Simulation summary

When orthorhombic AlGaBSb₃ (Imm2, no. 44) is calculated with r²SCAN, the enthalpy of formation is 0.09 eV/atom.
When tetragonal Sn₃AuNi₄ (P4/mmm, no. 123) is calculated with PBEsol, the enthalpy of formation is -0.10 eV/atom.
When rhombohedral CrAuO₂ (R3̄m, no. 166) is calculated with HSE06 (remark: not the ground state), the enthalpy of formation is -1.49 eV/atom.
When tetragonal CoHf₂ (I4/mcm, no. 140) is calculated with PET-OMat-S (machine-learned potential), the enthalpy of formation is -0.31 eV/atom.